Computed values

Crystal & Space group & Theory & Excess enthalpy over a mechanical mixture of R3m BiAlO3 and R3m AsAlO3 [meV per atom] \\
\hline
BiAsAl2O6 & #6 & MACE-MPA-0 (machine-learned potential) & 7.353 \\